Computed values

WMoN2 (P3m1), (11-20) surface, 5.8 Å film by r2SCAN -> ionization potential 4.05 eV
NiO (R-3m), neutral Ni vacancy, 28-atom cell, O-rich by PBEsol -> formation energy -1.45 eV
2H-tantalum disulfide, ultrathin sheet, thickness of 4 layers by optB88-vdW -> density of states within about 0.2 eV of the Fermi level 0.758 states/eV per atom
orthorhombic Hf<sub>3</sub>TiO<sub>8</sub> (Fmm2), Bi at the Hf position (Bi<sub>Hf</sub>) (8-fold site), 1/6 substitution by PBE (remark: doubtful: the moment doesn't fit the electron count, so bands are partly filled on this k-mesh) -> net spin moment of the cell 0.664 μB, largest spin moment on one atom 0.076 μB